Calculated properties

amorphous Sn63Ga32Zn5 oxide was studied in r2SCAN+rVV10 (remark: a learned potential made the glass), where its harmonic heat capacity (100 K) equals 0.165 J/(g K), its harmonic heat capacity (150 K) equals 0.250 J/(g K), its harmonic heat capacity (200 K) equals 0.317 J/(g K), its harmonic heat capacity (250 K) equals 0.368 J/(g K), its harmonic heat capacity (300 K) equals 0.405 J/(g K) and its harmonic heat capacity (400 K) equals 0.453 J/(g K).
Within r2SCAN+rVV10, 79SnO2·13SiO2·8ZnO glass (remark: a learned potential made the glass) is found to have a harmonic heat capacity (500 K) of 0.479 J/(g K) and a harmonic heat capacity (600 K) of 0.497 J/(g K).
Within r2SCAN+rVV10, amorphous C90H10 at 2.588 g/cm³ (remark: a learned potential made the glass) is found to have a harmonic heat capacity (100 K) of 0.0975 J/(g K), a harmonic heat capacity (150 K) of 0.232 J/(g K), a harmonic heat capacity (200 K) of 0.395 J/(g K), a harmonic heat capacity (250 K) of 0.568 J/(g K), a harmonic heat capacity (300 K) of 0.740 J/(g K) and a harmonic heat capacity (400 K) of 1.05 J/(g K).
26.7Al2O3·34.2HfO2·28.8SrO·10.3Y2O3 glass was studied in r2SCAN+rVV10 (remark: a learned potential made the glass), where its harmonic heat capacity (500 K) equals 0.498 J/(g K) and its harmonic heat capacity (600 K) equals 0.517 J/(g K).
Within r2SCAN+rVV10, Ge30As7Te28S35 glass (remark: a learned potential made the glass) is found to have a harmonic heat capacity (100 K) of 0.212 J/(g K), a harmonic heat capacity (150 K) of 0.260 J/(g K), a harmonic heat capacity (200 K) of 0.287 J/(g K), a harmonic heat capacity (250 K) of 0.302 J/(g K), a harmonic heat capacity (300 K) of 0.312 J/(g K) and a harmonic heat capacity (400 K) of 0.322 J/(g K).
Within r2SCAN+rVV10, Si0.84Mg0.16O0.754N0.724 glass (remark: a learned potential made the glass) is found to have a harmonic heat capacity (500 K) of 0.979 J/(g K) and a harmonic heat capacity (600 K) of 1.04 J/(g K).
41.7Ta2O5·25Bi2O3·33.3TiO2 glass was studied in r2SCAN+rVV10 (remark: a learned potential made the glass), where its harmonic heat capacity (500 K) equals 0.351 J/(g K) and its harmonic heat capacity (600 K) equals 0.362 J/(g K).
Within r2SCAN, amorphous Ni54Ti27Mo19 (remark: a learned potential made the glass) is found to have a harmonic heat capacity (100 K) of 0.229 J/(g K), a harmonic heat capacity (150 K) of 0.302 J/(g K), a harmonic heat capacity (200 K) of 0.338 J/(g K), a harmonic heat capacity (250 K) of 0.357 J/(g K), a harmonic heat capacity (300 K) of 0.369 J/(g K) and a harmonic heat capacity (400 K) of 0.380 J/(g K).
Within r2SCAN+rVV10, (In2O3)0.555(Ga2O3)0.264(SnO2)0.182 glass (remark: a learned potential made the glass) is found to have a harmonic heat capacity (100 K) of 0.172 J/(g K), a harmonic heat capacity (150 K) of 0.251 J/(g K), a harmonic heat capacity (200 K) of 0.311 J/(g K), a harmonic heat capacity (250 K) of 0.356 J/(g K), a harmonic heat capacity (300 K) of 0.388 J/(g K) and a harmonic heat capacity (400 K) of 0.429 J/(g K).
50ZnO·30GeO2·20WO3 glass was studied in r2SCAN+rVV10 (remark: a learned potential made the glass), where its harmonic heat capacity (500 K) equals 0.500 J/(g K) and its harmonic heat capacity (600 K) equals 0.518 J/(g K).
Within r2SCAN+rVV10, In18As22Se60 glass (remark: a learned potential made the glass) is found to have a harmonic heat capacity (100 K) of 0.214 J/(g K), a harmonic heat capacity (150 K) of 0.251 J/(g K), a harmonic heat capacity (200 K) of 0.268 J/(g K), a harmonic heat capacity (250 K) of 0.277 J/(g K), a harmonic heat capacity (300 K) of 0.282 J/(g K) and a harmonic heat capacity (400 K) of 0.288 J/(g K).
Within r2SCAN+rVV10, 58.8ZrO2·17.6Bi2O3·23.5PbO glass (remark: a learned potential made the glass) is found to have a harmonic heat capacity (100 K) of 0.148 J/(g K), a harmonic heat capacity (150 K) of 0.207 J/(g K), a harmonic heat capacity (200 K) of 0.251 J/(g K), a harmonic heat capacity (250 K) of 0.282 J/(g K), a harmonic heat capacity (300 K) of 0.303 J/(g K) and a harmonic heat capacity (400 K) of 0.330 J/(g K).